First-principles data

DFT-r2SCAN gives ThNi5 (space group P6/mmm) a calculated band gap of 0.0 eV. When it is measured, the band gap is 0 eV (Haucke compound, a metal, no gap). DFT-r2SCAN predicts that Th4BS3 (space group Cmmm) has a calculated band gap of 0.0 eV. DFT-HSE06 predicts that KBPO4F (space group Cc) has a calculated band gap of 8.2 eV. DFT-r2SCAN gives CeCr2Si2C (space group P4/mmm) a calculated band gap of 0.0 eV. G0W0 with spin-orbit coupling predicts that MgGa2SiN4 (space group Pmn21) has a calculated band gap of 4.9 eV. DFT-HSE06 predicts that CuGa2AsTe2 (space group I-4m2) has a calculated band gap of 0.9 eV. DFT-r2SCAN gives MoPt2-type VPt2 (space group Immm) a calculated band gap of 0.0 eV. evGW0 predicts that ReAlGe (space group I4mm) has a calculated band gap of 0.3 eV. DFT-HSE06 predicts that YAlTe3 (space group Ama2) has a calculated band gap of 1.6 eV. DFT-HSE06 predicts that KBi2CuS4 (space group Cmc21) has a calculated band gap of 1.5 eV. r2SCAN+rVV10 gives K3TeCl (space group P21/m) a calculated band gap of 1.8 eV. DFT-HSE06 predicts that Sr4NiRe2O12 (space group R-3m) has a calculated band gap of 3.1 eV. OFR2 gives CoH (space group Fm-3m) a calculated band gap of 0.0 eV. DFT-HSE06 predicts that Tl2MnGeTe4 (space group I-42m) has a calculated band gap of 0.8 eV. r2SCAN+rVV10 predicts that wurtzite BP (space group P63mc) has a calculated band gap of 1.1 eV. Experimentally, BP (F-43m) has a band gap of 2.0 eV (298 K). DFT-HSE06 predicts that MnTi2S6 (space group C2/m) has a calculated band gap of 0.7 eV.